Within PBEsol, Y2CrAlO6 (space group P4/mmm) (remark: not the ground state) is found to have a stiffness matrix element C44 of 94.61 GPa, a highest spin moment of any atom of 2.289 Bohr magnetons, a polycrystalline Poisson's ratio ν (Hill average) of 0.263, an isotropic aggregate V$_P$ of 8.096 km s⁻¹, a transverse acoustic velocity v$_T$ in polycrystalline form of 4.589 km s⁻¹ and an elastic Debye temperature θ$_D$ of 697.6 K.
Within PET-MAD-S 1.6+D3(BJ) (machine-learned potential), Ca2Al2Se5 (space group P-3m1) is found to have a stiffness matrix element C44 of 15.38 GPa and a polycrystalline Poisson's ratio ν (Hill average) of 0.269.
Within MACE-MPA-0 (machine-learned potential), intermetallic Hf$_3$TaMn$_4$ (space group P4/mmm) is found to have a stiffness matrix element C44 of 80.48 GPa, a polycrystalline Poisson's ratio ν (Hill average) of 0.266, an isotropic aggregate V$_P$ of 4.704 km s⁻¹, a transverse acoustic velocity v$_T$ in polycrystalline form of 2.655 km s⁻¹ and an elastic Debye temperature θ$_D$ of 353.2 K.
lead monoselenide (space group P6$_3$mc) was studied in rev-vdW-DF2, where its stiffness matrix element C44 equals 11.96 GPa and its polycrystalline Poisson's ratio ν (Hill average) equals 0.282. When PbSe (rock salt, Fm-3m) is measured, the Poisson's ratio is 0.29 (ultrasonic sound velocity).
Within PET-MAD-S 1.6 (machine-learned potential), intermetallic Pd$_5$Cu$_4$ (space group I4/mmm) is found to have a stiffness matrix element C44 of 81.38 GPa, a polycrystalline Poisson's ratio ν (Hill average) of 0.354, an isotropic aggregate V$_P$ of 4.556 km s⁻¹, a transverse acoustic velocity v$_T$ in polycrystalline form of 2.166 km s⁻¹ and an elastic Debye temperature θ$_D$ of 304.6 K.
intermetallic Nb$_4$W$_2$Mo$_3$ (space group P$\bar{3}$m1) was studied in PET-OMat-S (machine-learned potential), where its stiffness matrix element C44 equals 86.53 GPa, its polycrystalline Poisson's ratio ν (Hill average) equals 0.355, its isotropic aggregate V$_P$ equals 5.341 km s⁻¹, its transverse acoustic velocity v$_T$ in polycrystalline form equals 2.532 km s⁻¹ and its elastic Debye temperature θ$_D$ equals 330.5 K.
Within r2SCAN, intermetallic MgRuIrSn (space group F$\bar{4}$3m) is found to have a stiffness matrix element C44 of 115.8 GPa, a polycrystalline Poisson's ratio ν (Hill average) of 0.266, an isotropic aggregate V$_P$ of 5.321 km s⁻¹, a transverse acoustic velocity v$_T$ in polycrystalline form of 3.006 km s⁻¹ and an elastic Debye temperature θ$_D$ of 398.7 K.
intermetallic YbGa$_2$Al$_2$ (space group I4/mmm) was studied in SevenNet-l3i5 (machine-learned potential), where its stiffness matrix element C44 equals 2.30 GPa and its polycrystalline Poisson's ratio ν (Hill average) equals 0.434.